Computed values

rev-vdW-DF2 run on reaction Ru(CH2CHCH2)2(cod)* → Ru(CH2CHCH2)(CH2CCH2)(cod)* + H* on Ru(0001), cod: 1,5-cyclooctadiene (remark: this method missed its lab check; it probably has a faster way to split) finished: energy barrier for the surface reaction from the adsorbed initial state = 0.35 eV, ETS relative to the gas-phase reactant = -1.12 eV
RPBE//rev-vdW-DF2 run on surface reaction SiH₃N(CH₃)₂_ads → SiH₂N(CH₃)₂_ads + H_ads on single-crystal Mo(111) (remark: it probably has a faster way to split) finished: energy barrier for the surface reaction from the adsorbed initial state = 0.02 eV, ETS relative to the gas-phase reactant = -1.15 eV